Computed values

Within ωB97M-V//r²SCAN+rVV10, the reaction [C4H12NSi]* + RuCpEt(CO)2 → [C4H12NSi]Ru(C5H5)Et(CO)* + CO (RuCpEt(CO)2 = dicarbonyl(cyclopentadienyl)(ethyl)ruthenium) at a full inhibitor layer of bis(dimethylamino)dimethylsilane (bound by SiMe2(NMe2)2 + H* → SiC4H12N* + C2H7N; 0.7 per nm²) on methylated amorphous SiO2 (a model of SiOCH), with 2.8 Si-CH3 and 1.4 OH per nm² (1.45 nm² cell) (remark: not checked against measurements; one patch of a glass that a learned potential made; the slab may have a lower form) is found to have a reaction energy (from the separated reactants to the adsorbed products) of 0.77 eV and a reaction energy (from the separated reactants to the separated products) of 0.77 eV.
The reaction OctSH → C8H17S* + H* (OctSH = 1-octanethiol) on clean (110) surface of tungsten (1.48 nm² of surface per supercell) was studied in r²SCAN+rVV10 (remark: not checked against measurements), where its reaction energy (from the separated reactants to the adsorbed products, with the surface annealed) equals -4.27 eV.
The reaction [C2H5O]* + Ru(dmbd)(CO)3 → [C2H5O]Ru(dmbd)(CO)2* + CO (Ru(dmbd)(CO)3 = tricarbonyl(2,3-dimethylbutadiene)ruthenium) at a full inhibitor layer of ethanol (bound by EtOH → C2H5O* + ½ H2; 5.7 per nm²) on bare Ru(0001) (1.57 nm² cell) was studied in optB88-vdW//r²SCAN+rVV10 (remark: not checked against measurements; other bonds change too), where its reaction energy (from the separated reactants to the adsorbed products) equals 1.16 eV.
CH₂CHC(O)CHCHCHC* → CH₂CHC(O)CHCCHC* + H* on Rh(111) was studied in rev-vdW-DF2 (remark: not checked against measurements), where its reaction energy (each species adsorbed separately) equals 0.07 eV.
Within r²SCAN+rVV10//rev-vdW-DF2, the reaction MoOCl₄* + Si* → MoOCl₃* + SiCl* on the Mo(110) surface (remark: this method puts whole depositions too far uphill) is found to have a reaction energy (each species adsorbed separately) of -0.20 eV.
Within RPBE//rev-vdW-DF2, CH₃OH* → CH₃* + OH* over Ni-terminated δ-Ni₂Si (100) (b < a < c) (remark: not checked against measurements) is found to have a reaction energy (each species adsorbed separately) of -0.48 eV.
Within r²SCAN+rVV10//rev-vdW-DF2, the elementary step Ir(C₂H₄)(acac)* → Ir(C₂H₄)* + acac* over the Ir(111) slab (acac: acetylacetonate) (remark: this method puts whole depositions too far uphill) is found to have a reaction energy (each species adsorbed separately) of 0.02 eV.
The etch step (*Si)SiF3 + F(g) → *Si• + SiF4(g) (F• breaking the last Si-Si back bond; once the site has reacted with 2 HF) on Si(100)-(2×1):H with one H on each dimer atom (periodic surface cell, 1.18 nm² in area) was studied in r²SCAN+rVV10 (remark: not checked against measurements; its electronic state is in doubt), where its reaction energy (from the separated reactants to the adsorbed products, before desorption) equals -4.52 eV and its desorption energy of the gaseous product equals 0.30 eV.
the reaction cyclo[CH(SiCl2)CHCHCHCH]* → (Cp)* + SiCl2* on Si-terminated TiSi(210) (axes b < c < a) was studied in RPBE//rev-vdW-DF2 (remark: not checked against measurements), where its reaction energy (each species adsorbed separately) equals -0.28 eV.